Simulation summary

Formula & Symmetry & System & lab value & Method & Remark & Result \\
\hline
OsTeS & P2$_1$3, no. 198 & - & - & r2SCAN+rVV10 & - & calculated bandgap 0.30 eV \\
Ba$_2$Sr$_2$Ta$_3$NbO$_{14}$ & Cm, no. 8 & (10$\bar{1}$) surface plane & - & r²SCAN & - & γ$_{surf}$ 1.09 J/m^2 \\
GaTi$_2$(PO$_4$)$_3$ & R$\bar{3}$c, no. 167 & - & - & HSE06 & - & formation energy -2.54 eV/atom \\
Sc$_4$Ge$_3$ & I$\bar{4}$3d, no. 220 & - & - & r²SCAN & - & formation energy -0.93 eV/atom \\
Bi2Mg6O9 & P-1 & - & - & r2SCAN+U & - & magnetic moment per atom 0.00 Bohr magnetons per atom \\
RuIn$_2$Sn & P4$_2$/mnm, no. 136 & - & - & r²SCAN & - & G 46 GPa; elastic modulus (E) 118 GPa \\
TaRh4In3 & Pmmn & (001) surface & - & RPBE & - & energy of hydrogen adsorption with the revised Perdew–Burke–Ernzerhof (RPBE) functional -0.12 eV; energy of sulfur adsorption with the revised Perdew–Burke–Ernzerhof (RPBE) functional -0.66 eV; RPBE adsorption energy of H relative to that of S 0.54 eV \\
CuSn2(AsO4)3 & Cc & - & - & HSE06 & - & calculated bandgap 1.53 eV \\
gadolinium titanium tantalate & Pnc2, no. 30 & elements: metals & - & r²SCAN & - & ΔE for the lowest-energy site swap of two unlike atoms 0.13 eV \\
BiReO$_5$ & P$\bar{1}$, no. 2 & scheme: MBD-FI, parts: layers & - & HSE06 without dispersion (on r2SCAN+rVV10's structures) & - & HSE06 exfoliation energy without dispersion correction -0.9 meV/Å² \\
B2 TiRe & - & (110) surface plane & - & PBEsol & - & work function 4.74 eV \\
PbSc$_{11}$Ga$_4$O$_{24}$ & P1, no. 1 & - & - & HSE06 & - & formation energy -3.07 eV/atom \\
Sc$_2$W$_5$B$_7$ & Cmcm, no. 63 & - & - & r²SCAN & - & atomic volume 10.8 Å³/atom \\
Ag$_2$Au$_4$Ga$_3$Al$_3$O$_{12}$ & P2/m, no. 10 & - & - & HSE06 & - & formation energy -1.60 eV/atom \\
CsTa2WS6 & P63/mcm & - & - & r²SCAN & - & ρ 5.66 g/cm³; E$_{compound}$ − E$_{competing}$ phases -27 meV per atom; E$_{coh}$ 5.52 eV/atom; density of states at the Fermi energy 0.29 per eV per atom \\
TiTa$_2$Bi & P4/nmm, no. 129 & (001) surface plane & - & r²SCAN & on (001), next to Bi and Ti & E$_a$(H$_2$(g) dissociative adsorption, r2SCAN) 2.35 eV; E$_{TS}$ for H$_2$ dissociation in r2SCAN 2.35 eV; DFT-r2SCAN energy of side-by-side H$_2$ dissociation products 1.85 eV \\
hafnium diarsenide & Pnma, no. 62 & - & - & r²SCAN & - & formation energy -0.85 eV/atom \\
FeGe$_{16}$Si$_6$O$_{44}$(PO$_4$) & C2, no. 5 & - & - & HSEsol & - & calculated bandgap 4.64 eV \\
LaNiRhGa$_2$ & P4/nmm, no. 129 & (112) surface plane & - & r²SCAN & - & r2SCAN E$_{ads}$(CH$_4$, molecular) -0.23 eV \\
Ce$_2$W$_3$O$_{12}$ & C2/c, no. 15 & - & density 6.77 g/cm³ (298 K) & HSE06 & - & calculated direct band gap 3.17 eV; ρ 6.64 g/cm³; E$_{compound}$ − E$_{competing}$ phases -23 meV per atom \\
Na$_3$Sr$_2$TaO$_6$ & Fddd, no. 70 & (103) surface plane & - & RPBE & - & energy of hydrogen adsorption with the revised Perdew–Burke–Ernzerhof (RPBE) functional 0.31 eV \\
Na$_{15}$Mg$_4$Al$_7$Sn$_4$O$_{30}$ & C2, no. 5 & - & - & r²SCAN & - & formation energy -2.44 eV/atom \\
Mg$_{16}$Sb$_8$N$_{23}$F & P1, no. 1 & ($\bar{1}$31) surface plane & - & r²SCAN & may be polar & γ$_{surf}$ 1.57 J/m^2 \\
Li2WReN4 & Pmma & - & - & r²SCAN & - & formation energy -0.70 eV/atom \\